Simulation summary

According to DFT-PBEsol, OSc3Sn (space group C2/m, monoclinic) has a lattice constant a of 8.706 Å, a lattice constant b of 8.706 Å and a lattice constant c of 4.491 Å.